r2SCAN predicts that a (10-11) slab of Sn3Pt2 (No. 167) (5.6 Å film) has a surface energy γ of 0.75 J/m².